Calculated properties

Q: What does r2SCAN+rVV10 give for the etch step (*Ge)(*GeH)GeF2 + HF(g) + H2O(g) → (*Ge)GeF3 + *GeH2 + H2O(g) (HF breaking the Ge-Ge chain bond, with H2O as the proton's relay; once the site has reacted with 1 HF) on H-terminated Ge(110) (one H per surface Ge atom) (1.36 nm² surface cell) (remark: its k-points omit Γ, so the gap may be too wide)?
A: The slab LUMO energy vs. vacuum after reaction, with any gas-phase product removed is -3.73 eV.

Q: What does HSE06-D3(BJ)//r2SCAN+rVV10 give for the etch step (*NH)(*O)2SiF + HF(g) + HF(g) → (*NH)(*O)SiF2 + *OH + HF(g) (HF breaking the Si-O back bond, with a second HF as the proton's relay; NH in place of one of the site's O neighbours) on OH-terminated SiO2(101) (α-cristobalite, single silanols, 4.9 OH nm⁻²) (1.63 nm² surface cell)?
A: The slab LUMO energy vs. vacuum after reaction, with any gas-phase product removed is -1.52 eV.

Task: estimate the r2SCAN+rVV10 result for the etch step (*Si)2(*SiF)Si• + CH2F2(g) → (*Si)2(*SiF)SiF + CH2F(g) (the dangling bond taking F from CH2F2) on F-terminated Si(100)-(2×1) (one F per dimer atom) (1.18 nm² surface cell) (remark: its k-points omit Γ, so the gap may be too wide).
Answer: slab LUMO energy vs. vacuum after reaction, with any gas-phase product removed -5.35 eV

Task: estimate the r2SCAN+rVV10 result for the reaction CH3* + H* → CH4(g) (recombinative desorption) at two top atoms that surface each other across a trough (Si-CH3 and Ge-H) on otherwise H-terminated Si(110) (1.25 nm² supercell) (remark: its k-points omit Γ, so the gap may be too wide).
Answer: energy of the slab's lowest unoccupied state relative to the vacuum level after reaction and removal of any gas-phase product -4.04 eV